Calculated properties

Ca2SiO4 in P21/c (-3% uniaxial strain along [100]) was studied in PBEsol, where its largest Ca–ligand distance in the first coordination shell equals 2.618 Å and its average transverse strain equals 1.041 %.